Computed values

Calculations on the reaction of the F⁻ anion with Si(OH)₂F–OSi(OH)₃ (model compound for SiO₂) that cleaves the Si–O linkage in water (no added explicit waters, c(etchant) = 1 mol dm⁻³, via an associative pathway) with DLPNO-CCSD(T)/CBS//B3LYP-D4 plus ωB97M-V/SMD solvation (remark: this method missed its lab check; the change with temperature is unreliable; with so few waters the barrier may be far off) yield a log10 of the pseudo-first-order Eyring rate constant per bond in s⁻¹ at 80 °C and 1 mol/L etchant of 3.0. With rev-vdW-DF2, we obtain for the band of the symmetric C-H stretch of CH3 bonded to O (one mode per cell) at the reacting site after the step O-HfCl3* + MeOH → O-HfCl2(OMe)* + HCl (earlier: HfCl4 binds at O-H and loses Cl as HCl) on α-cristobalite SiO₂(101) with a single-silanol density of 4.9 nm⁻² (cell area 1.6 nm²) (remark: not checked against measurements; the product may have lower forms) an IR intensity per cell with the field normal to the surface of 1.5 km/mol.